DFT results

MACE-MPA-0 (machine-learned potential) run on BaFeSb2O6 (R3) finished: volume = 17.9 Å³ per atom
GGA-PBEsol run on Cd3SeTe2 (Immm) finished: volume = 25.5 Å³ per atom
PET-OMat-S (machine-learned potential) run on PdCaBN (P4/nmm, no. 129) finished: volume = 13.7 Å³ per atom
Stillinger-Weber (force field) run on Zn₆S₅Te (R3, no. 146) finished: volume = 21.4 Å³ per atom